Compound & Symmetry & Case & Method & Remark & Result \\
\hline
MgCo & Fd-3m & (111) surface & RPBE & - & adsorption energy of O by RPBE -1.514 eV \\
Fe3Pt4Al & Pmmm & (112) surface & RPBE & - & adsorption energy of O by RPBE 0.008 eV \\
TiMoB2 & Amm2 & (111) surface, slab: large & RPBE & - & adsorption energy of O by RPBE -1.545 eV \\
orthorhombic Pt$_{3}$SnBi$_{2}$ & Cmcm, no. 63 & (100) facet & RPBE & - & adsorption energy of O by RPBE 1.76 eV; adsorption energy of OH by RPBE 0.79 eV; adsorption energy of O less that of OH by RPBE 0.97 eV \\
monoclinic Cu$_{2}$TiTe$_{3}$ & C2/m, no. 12 & (20$\bar{1}$) facet & RPBE & - & adsorption energy of O by RPBE 0.417 eV; adsorption energy of OOH by RPBE 3.38 eV; adsorption energy of O less that of OOH by RPBE -2.96 eV \\
orthorhombic ZrNiIr & Imma, no. 74 & slab: large & RPBE & −2.58 eV and −1.99 eV on other faces & adsorption energy of O by RPBE -1.66 eV \\
orthorhombic FeCo$_{2}$B & Pnma, no. 62 & (110) facet & RPBE & - & adsorption energy of O by RPBE -0.81 eV; adsorption energy of C by RPBE 1.52 eV; adsorption energy of C less that of O by RPBE 2.327 eV \\
Zr3Ga2 & P4/mbm & (201) surface, slab: large & RPBE & - & adsorption energy of O by RPBE -3.009 eV \\
orthorhombic NbCuSi & Pnma, no. 62 & (112) facet, slab: large & RPBE & - & adsorption energy of O by RPBE -1.742 eV \\
cubic Mn$_{3}$Ni$_{20}$P$_{6}$ & Fm$\bar{3}$m, no. 225 & (110) facet, slab: large & RPBE & - & adsorption energy of O by RPBE -0.59 eV \\
triclinic Rh$_{7}$Te$_{10}$ & P$\bar{1}$, no. 2 & (10$\bar{1}$) facet, slab: large & RPBE & - & adsorption energy of O by RPBE 1.66 eV \\
monoclinic Pd$_{5}$Se$_{4}$ & P2$_{1}$/c, no. 14 & (10$\bar{2}$) facet & RPBE & - & adsorption energy of O by RPBE 1.83 eV; adsorption energy of C by RPBE 3.67 eV; adsorption energy of C less that of O by RPBE 1.839 eV \\